When monoclinic TiHfO4 (No. 7) (using the HfZrO4 cell parameters) is calculated with r2SCAN (remark: doubtful), the CBM effective mass is 2.81 m0.
When trigonal HfGeSi2O8 (No. 156) (P = 1.5 GPa) is calculated with r2SCAN, the CBM effective mass is 0.62 m0.
When hexagonal Ge3Si3N8 (No. 174) ((0001)-plane biaxial strain: +3.6%, cell clamped out of plane) is calculated with PBE, the CBM effective mass is 0.32 m0.
We ran r2SCAN+D3(BJ) on Mo4SSeTe6 (Pm) and found that its CBM effective mass is 0.81 m0.
When double perovskite WZnBa2O6 ([110] axis strained uniaxially by +1.2%) is calculated with GLLB-SC (remark: doubtful), the CBM effective mass is 2.02 m0.
When trigonal Ga4Te2SeS (No. 156) is calculated with PBEsol+D3(BJ), the CBM effective mass is 0.11 m0.
We ran TPSS on cubic Sn3N4 (No. 220) and found that its CBM effective mass is 0.11 m0.
We ran LDA on cubic Zn4TeSe3 (No. 215) (P = 8 GPa) and found that its CBM effective mass is 0.09 m0.
We ran rev-vdW-DF2 on hexagonal BN (+1.6% strain along [1-100], no Poisson relaxation) and found that its CBM effective mass is 0.52 m0.
We ran PBE on monoclinic Mg8Se2Te3S3 (No. 6) and found that its CBM effective mass is 0.23 m0.
When InGa5N6 (Cm) (+3% uniaxial strain along [001], other dimensions held) is calculated with GLLB-SC, the CBM effective mass is 0.14 m0.
When monoclinic LaCN2Cl (No. 11) (+4.5% (001) biaxial strain) is calculated with PBEsol, the CBM effective mass is 2.25 m0.